compound; symmetry; system; theory; remark; surface formation energy [J/m^2]
W₃B₂(1 0 1); P4/mbm; 7.0 Å slab; PET-MAD-S 1.6 (machine-learned potential); -; 3.5
HgCd₃S₂Te₂(112̄0); P3m1; 4.4 Å slab; GGA-PBEsol; -; 0.2
RhIr₂(1 1 0); I4/mmm; 9.5 Å slab; MS0; doubtful: it includes the strain energy of another functional's geometry; 3.2
Au₅MgSr(1 0 0); I4̄m2; 14.3 Å slab; GGA-PBEsol; -; 1.0
SnHgCs₂Te₄(1 0 0); I4̄2m; 13.5 Å slab; HSE; -; 0.1
SnHgTl₂Te₄(1 0 0); I4̄2m; 12.6 Å slab; optB88-vdW; doubtful: it includes the strain energy of another functional's geometry; 0.3
IrB3; P-6m2; (11-20) surface, 8.7 Å film; PET-OMAD-S (machine-learned potential); -; 2.2
Ti2NbRh3; P4/mmm; (110) surface, 6.2 Å film; r²SCAN; -; 2.1
Zn₇Hf₆(101̄1); R3̄m; 13.3 Å slab; SevenNet-0 (machine-learned potential); -; 1.6
TiZrN(0 1 0); C2/m; 9.5 Å slab; rMS-RPBEl; doubtful: it includes the strain energy of another functional's geometry; 2.1
Al₂GeS(1 1 0); I4̄2d; 7.9 Å slab; HSE; doubtful: it includes the strain energy of another functional's geometry; 0.7
Hf5Ru6Sn; Immm; (001) surface, 13.6 Å film; r²SCAN; -; 2.8
PdNb(1 0 0); C2/m; 13.6 Å slab; LDA; doubtful: it includes the strain energy of another functional's geometry; 2.2
Sn₄NiPd₂(101̄1); R3̄m; 14.4 Å slab; LDA; doubtful: it includes the strain energy of another functional's geometry; 1.1
ScInN₂(0 1 0); Pmc2₁; 12.2 Å slab; r²SCAN; -; 1.4
Fe3As; P63/mmc; (0001) surface, 8.4 Å film; HSE03; doubtful: it includes the strain energy of another functional's geometry; 1.1
In₃CuLa(1 0 0); I4mm; 6.8 Å slab; r²SCAN; -; 0.9
In₂Sc₃Mg(1 1 0); P4/mmm; 10.0 Å slab; r²SCAN; -; 1.1
Ca2AlBiO6; P21/c; (010) surface, 8.4 Å film; r²SCAN; -; 1.4
Co₆Nb₄Ta₃(101̄1); R3̄m; 8.4 Å slab; r²SCAN; doubtful: the cells may be in different spin or electronic states, so their differences needn't come from the stated change; 3.1
Cu2ZnSiSSe3; Cm; (010) surface, 3.8 Å film; PET-OMat-S (machine-learned potential); -; 0.4
Sn₃NiPd₂La₃(101̄0); P6̄2m; 13.1 Å slab; r2SCAN+rVV10; -; 1.3
AuSr₂N(112̄0); R3̄m; 3.8 Å slab; r²SCAN; -; 0.6
CaSr₅(1 1 0); P4/mmm; 13.1 Å slab; r²SCAN; -; 0.4